According to r²SCAN, phosphorus at the (10-11)[1-210] symmetric tilt grain boundary in hcp ruthenium (on the Ru site under the strongest compression, 1 solute/0.66 nm²) (remark: this method missed its lab check) has a dopant or impurity segregation energy, bulk Ru substitutional site as zero (negative if trapped) of -1.13 eV.